According to r2SCAN meta-GGA, HfCo12B6 [R-3m] has a Fermi-level DOS including spin-orbit effects of 0.63 per eV per atom and a cohesive energy E_c including the spin-orbit interaction of 5.38 eV per atom. At the r2SCAN meta-GGA level, monoclinic Pt₉Sb₂Sn [P2/m] shows a Fermi-level DOS including spin-orbit effects of 0.48 per eV per atom. According to r2SCAN meta-GGA, orthorhombic Co₅Ta₃ [Cmcm] has a Fermi-level DOS including spin-orbit effects of 0.52 per eV per atom and a cohesive energy E_c including the spin-orbit interaction of 5.83 eV per atom. According to r2SCAN meta-GGA, Cu2PtGa [F-43m] has a Fermi-level DOS including spin-orbit effects of 0.32 per eV per atom. At the r2SCAN meta-GGA level, rhombohedral Sn₆Sr₃Y [R3̄c] shows a Fermi-level DOS including spin-orbit effects of 0.51 per eV per atom. At the r2SCAN meta-GGA level, tetragonal Fe₄Pd₁₅Te [P4/mmm] shows a Fermi-level DOS including spin-orbit effects of 0.61 per eV per atom. According to r2SCAN meta-GGA, orthorhombic B₂PuRu [Pnma] has a Fermi-level DOS including spin-orbit effects of 0.44 per eV per atom. At the r2SCAN meta-GGA level, orthorhombic Ba₄P₅Pt₅ [Cmcm] shows a Fermi-level DOS including spin-orbit effects of 0.36 per eV per atom. At the r2SCAN meta-GGA level, hexagonal CuGa₃Ta₂ [P6₃/mmc] shows a Fermi-level DOS including spin-orbit effects of 0.14 per eV per atom. At the r2SCAN meta-GGA level, orthorhombic Cu₄MnPt₅ [Pmma] shows a Fermi-level DOS including spin-orbit effects of 0.53 per eV per atom and a cohesive energy E_c including the spin-orbit interaction of 4.69 eV per atom. At the r2SCAN meta-GGA level, tetragonal GaSb₃Zr₂ [P4̄m2] shows a Fermi-level DOS including spin-orbit effects of 0.34 per eV per atom. At the r2SCAN meta-GGA level, monoclinic PSSc₄Te₂ [P2/m] shows a Fermi-level DOS including spin-orbit effects of 0.45 per eV per atom. At the r2SCAN meta-GGA level, L12 Ir₃U shows a Fermi-level DOS including spin-orbit effects of 1.06 per eV per atom. According to r2SCAN meta-GGA, CaIrAl [Pbcm] has a Fermi-level DOS including spin-orbit effects of 0.39 per eV per atom and a cohesive energy E_c including the spin-orbit interaction of 4.72 eV per atom. According to r2SCAN meta-GGA, Hf4SiN2 [Cmcm] has a Fermi-level DOS including spin-orbit effects of 0.37 per eV per atom and a cohesive energy E_c including the spin-orbit interaction of 6.83 eV per atom. According to r2SCAN meta-GGA, CaCu6Sn2 [P4/mmm] has a Fermi-level DOS including spin-orbit effects of 0.33 per eV per atom.